When a Ga atom (bonded to 5 O at 1.86 to 2.19 Å) in InGaZnO4 (amorphous, quench rate = 270 K/ps) (defect-free, quenched sample 2) is calculated with HSE06 on r²SCAN geometries (remark: such values missed their lab check; a learned potential made the glass), the ⁷¹Ga quadrupolar coupling constant C_Q is 20.7 MHz.